Calculated properties

Calculations on 4H-zinc sulphide (P63mc before relaxation) with PBE yield an enthalpy of formation of -0.80 eV per atom. Experiment gives ZnS (zincblende, F-43m) a formation enthalpy of -206 kJ/mol (298.15 K). Calculations on Pd$_{3}$ZrSi$_{2}$Ge$_{2}$ (space group Pm) with PBEsol (remark: doubtful: it includes the strain energy of another functional's geometry) yield an enthalpy of formation of -0.46 eV per atom. With SevenNet-l3i5 (machine-learned potential), we obtain for NaInO (space group P4/mmm) an enthalpy of formation of -0.89 eV per atom. With PBE, we obtain for GdB5C (space group P4mm) an enthalpy of formation of -0.25 eV per atom. Calculations on AlInAsP (space group P3m1) with LDA yield an enthalpy of formation of -0.37 eV per atom. With PBE, we obtain for SiSn (space group Pm-3m) (remark: doubtful: it includes the strain energy of another functional's geometry) an enthalpy of formation of 0.50 eV per atom. Calculations on SnIn$_{4}$Ag$_{5}$ (space group Cm) with r²SCAN yield an enthalpy of formation of 0.02 eV per atom. With PBE, we obtain for AlYLa$_{2}$O$_{6}$ (space group P4/mmm) an enthalpy of formation of -3.06 eV per atom.